compound; symmetry; case; theory; mean density of states in a window of roughly ±0.4 eV centred on EF [states/eV per atom]
V5S4; I4/m; substitutional ruthenium on the vanadium site (Ru_V) (7-fold site), 10% Ru substitution; r²SCAN; 0.618